Calculated properties

1. low quartz (silicon dioxide), N_O–Mg_Si center, charge -1, spin 1, about C1 symmetry, nucleus: O with 1 Si at 1.56 Å and 1 Mg at 1.86 Å, 2.91 Å from the atom with the most spin: r2SCAN on HSE06 geometries (remark: in a test radical the isotropic part was over 25% off the all-electron value) isotropic part of the ¹⁷O hyperfine tensor -4.77 MHz, axial component of the ¹⁷O hyperfine tensor, (A∥ − A_iso)/2 -2.40 MHz
2. InGaZnO4 in the amorphous phase, O atom (bonded to 3 In and 1 Zn; 3.17 Å from the defect) at an O vacancy holding two H (charge 0; as two H on metals; the missing O was bonded to 2 In and 1 Zn; nearest metals In at 2.0 Å, In at 2.4 Å, Zn at 3.2 Å, Ga at 3.3 Å and Ga at 3.6 Å): HSE06 on r2SCAN geometries (remark: such values missed their lab check; a learned potential made the glass) ¹⁷O C_Q -2.18 MHz
3. hydroxylated (-111) surface of monoclinic HfO2 with 2.3 terminal OH/nm² and 2.3 bridging OH/nm², band of the Hf-Cl stretch of Cl bonded to Hf (mixed with the skeletal bend at Hf bonded to three Cl and three O; skeletal bend at Hf bonded to Cl and six O; one mode per cell) at the reacting site after the step O-H* + HfCl4 → O-HfCl3* + HCl, 1.3 nm² supercell: GGA-PBEsol (remark: such values missed their lab check in r2SCAN+rVV10; the product may have lower forms; less sure, as it couples to atoms that were held) harmonic frequency 350 cm^-1